First-principles data

AlClF on Al-terminated Al3Ti(110) by rev-vdW-DF2 → shortest bond from adsorbate Al to surface Ti 2.62 Å, shortest bond from adsorbate Al to surface Al 2.78 Å, shortest bond from adsorbate F to surface Al 1.92 Å, Al-Cl bond length within the adsorbate 2.14 Å, Al-F bond length within the adsorbate 1.84 Å
adsorbed AlBrCl on the Al-terminated γ-TiAl(110) surface by rev-vdW-DF2 → shortest bond from adsorbate Al to surface Ti 2.57 Å, shortest bond from adsorbate Al to surface Al 2.82 Å, shortest bond from adsorbate Br to surface Al 2.86 Å, shortest bond from adsorbate Cl to surface Al 2.60 Å, Al-Br bond length within the adsorbate 2.40 Å, Al-Cl bond length within the adsorbate 2.26 Å